First-principles data

- Heusler LuPd2In [Fm-3m], (100) surface, ending in half a plane of Pd over LuIn: r²SCAN out-of-plane displacement of outer palladium atoms (positive away from the slab centre) -0.25 Å
- (011)-oriented monoclinic iron(III) niobate surface [P2/c], top layer O, then Fe, from the bulk band edges: HSE ionization potential (IP) 7.48 eV
- D022 TaNi3 [I4/mmm], neutral Ni vacancy, site 2b at 0 0 0.5, Ni-rich: r²SCAN ΔEf without atomic relaxation 1.75 eV, net moment change 0.0 Bohr magnetons
- LiPrO2 [P21/c], fluorine replacing oxygen, Wyckoff 4e, fractional coordinates (0.07, 0.63, 0.8), defect formation energy minimized over allowed chemical potentials: r2SCAN with HSE06 band edges (remark: further charges may be stable) defect formation energy of the +1 charge state for EF at the valence band edge -3.39 eV
- (100)-oriented ordered Sn0.25Ge0.75Te surface [Pmn21], top layer Ge2Te2, then SnGeTe2, from the bulk band edges: HSE ionization potential (IP) 4.50 eV
- (11-20)-oriented ordered ZnTe0.2Se0.8 surface [R3m], top layer Zn5TeSe4, then Zn5TeSe4, from the bulk band edges: r²SCAN E_vac − E_CBM 4.13 eV
- (101)-oriented MgFeIr4Ga2 surface [P4/mmm], top layer half a layer of Ir, then MgFe, 2 Ir and 2 Ga: r²SCAN electron work function 4.47 eV
- K2LiInAs2 [Cmce], antisite lithium on the indium sublattice, defect formation energy minimized over growth conditions: r2SCAN+rVV10 with HSE06 band edges (remark: further charges may be stable) E_form (EF at midgap) 0.35 eV